Computed values

According to r²SCAN, FeCoNi₂ in #25 has a magnetization M of 1.51 μB/atom.

According to LDA, Co₄Cu₃Ag in #187 has a magnetization M of 0.74 μB/atom.

At the LDA level, the (111) facet of L12 Pt₃Ni (film thickness 9.0 Å) (remark: not the ground state) shows a magnetization M of 0.29 μB/atom.

According to rev-vdW-DF2, a sheet of H2CoO2 in P-3m1 (1 layer) has a magnetization M of 0.60 μB/atom.

At the RPBE level, Cu3Au-type MnNi₃ shows a magnetization M of 1.23 μB/atom. As measured, it has a saturation moment per atom of 1.1 μB (Cu3Au type, 0 K, ordered state).

According to PW91, the (100) facet of Ni₃Fe in #139 (film thickness 7.0 Å) has a magnetization M of 1.23 μB/atom.

At the GGA-PBE level, the (112̄0) facet of FePtNi₂ in #187 (film thickness 7.9 Å) shows a magnetization M of 1.14 μB/atom.

At the GGA-PBE level, the (110) facet of Fe₂CoMn in #123 (film thickness 3.9 Å) shows a magnetization M of 2.52 μB/atom.

At the GGA-PBEsol level, the (110) facet of RuCoAl₂ in #123 (film thickness 4.1 Å) shows a magnetization M of 0.30 μB/atom.

According to GGA-PBE, FeCo₃PtNi₃ in #115 has a magnetization M of 1.23 μB/atom.

At the WC level, the (101) facet of L10 CoPt (film thickness 10.9 Å) shows a magnetization M of 1.15 μB/atom.

According to r²SCAN+rVV10, a slab cut parallel to the (100) plane of CoAl₆ (approximately 9 Å thick, {310} in cubic notation, with iron replacing the outermost aluminum) (remark: doubtful) has a magnetization M of 0.25 μB/atom.

At the WC level, the (110) facet of Fe₂PtNi in #47 (film thickness 8.6 Å) shows a magnetization M of 1.72 μB/atom.

According to RPBE, MoCoSi in #216 has a magnetization M of 0.00 μB/atom.

At the GGA-PBEsol level, TiBiRu2O6 in R3 shows a magnetization M of 0.10 μB/atom.

At the RPBE level, the (100) facet of VNbO₄ in #119 (film thickness 7.7 Å) shows a magnetization M of 0.33 μB/atom.

According to revPBE, a slab cut parallel to the (010) plane of NbWMo (slab thickness of about 9 Å, indexed in the ordered cell, Mo atoms nearest the surface replaced with Co) has a magnetization M of 0.16 μB/atom.

According to GGA-PBE, Co₃Ir in #194 has a magnetization M of 1.24 μB/atom.

According to GGA-PBE, the (111) facet of L12 Fe₃Pd (film thickness 4.3 Å) has a magnetization M of 2.25 μB/atom.

At the LDA level, the (101̄0) facet of Fe₂Ni in #164 (film thickness 10.1 Å) (remark: doubtful) shows a magnetization M of 1.85 μB/atom.

According to GGA-PBE, the (110) facet of VNiSi in #216 (film thickness 9.6 Å) has a magnetization M of 0.01 μB/atom.

At the GGA-PBEsol level, ZrTiCu₂ in #123 shows a magnetization M of 0.01 μB/atom.

At the GGA-PBEsol level, the (112̄0) facet of cobalt aluminide in #166 (film thickness 9.4 Å) shows a magnetization M of 0.36 μB/atom.

At the GGA-PBEsol level, LaAgCoGe₂ in #119 shows a magnetization M of 0.26 μB/atom.